Simulation summary

We ran HSE06-D3(BJ)//r2SCAN+rVV10 on the reaction Ru(PhEt)* + H2 → Ru(H2)* + PhEt on amorphous WO3 with 4.1 OH per nm² (a model of tungsten's native oxide), carrying the product of Ru(PhEt)(Et-chd) → Ru(PhEt)* + Et-chd (1.46 nm² cell) (remark: not checked against measurements; a lower path may exist; a spin crossing wasn't calculated; its electronic state is in doubt; one patch of a glass that a learned potential made; the precursor's own reaction is doubtful; the products lie above the transition state; the saddle covers only an earlier part of the step) and found that its reaction barrier from the adsorbed state is 0.84 eV and its energy of the transition state with respect to the separated reactants is 0.72 eV.

When the reaction MoOF3* + H2 → MoHOF2* + HF on amorphous Al2O3 with 7.2 OH per nm², carrying the product of O-H* + MoOF4 → O-MoOF3* + HF (1.11 nm² cell) is calculated with ωB97M-V//r2SCAN+rVV10 (remark: not checked against measurements; a lower path may exist; one patch of a glass that a learned potential made; the slab has a lower form), the reaction barrier from the adsorbed state is 1.46 eV and the energy of the transition state with respect to the separated reactants is 1.34 eV.

We ran r2SCAN+rVV10 on the reaction Ge-H* + aniline → Ge-NHPh* + H2 on Ge(100)-(2×1):H with one H per dimer atom (1.28 nm² cell) (remark: this method missed its lab check on barriers; a lower path may exist) and found that its reaction barrier from the adsorbed state is 2.04 eV and its energy of the transition state with respect to the separated reactants is 1.65 eV.

We ran HSE06-D3(BJ)//r2SCAN+rVV10 on the reaction Si-H* + Hf(NEtMe)4 → Si-Hf(NEtMe)3* + HNEtMe (Hf(NEtMe)4 = tetrakis(ethylmethylamido)hafnium) on H-terminated Si(110) (one H per top-layer Si atom) (1.25 nm² cell) (remark: r2SCAN+rVV10 missed its lab check on barriers; a higher saddle may lie on the way; crowded by its periodic images) and found that its reaction barrier from the adsorbed state is 0.70 eV.